Calculated properties

With DFT-LDA, we obtain for InPt2Ti [Fm-3m] a lowest optical-branch frequency at the BZ center (negative for an imaginary mode) of 36.31 cm^-1. Calculations on Hg2Li2PSb [R3m] with r2SCAN meta-GGA yield a K0 of 48 GPa. Calculations on Au3InSb2 [I4/mmm] with r2SCAN meta-GGA yield a volume of 23 Å^3/atom. With r2SCAN+SOC, we obtain for Pb2Cd2S3Te [Pm] (+4.5% uniaxial strain along [010], other dimensions held) a computed Eg^dir of 1.298 eV. With r2SCAN meta-GGA, we obtain for Mg2Sr3BaAs3P [Cm] a static k value of 15. Calculations on LuHBr [R-3m] (in the LuHCl lattice) with r2SCAN meta-GGA yield a DOS near EF (about ±0.2 eV) of 0.117 states/eV per atom. With r2SCAN-L, we obtain for CuAlTe2 [I-42d] a ΔHf of -0.4 eV/atom. With DFT (PBEsol), we obtain for PdCoZr4 [P4/mmm] a DOS near EF (about ±0.2 eV) of 0.897 states/eV per atom, a spin polarisation near the Fermi level of -8.36 % and a highest spin magnetic moment among all atomic sites of 0.540 Bohr magnetons.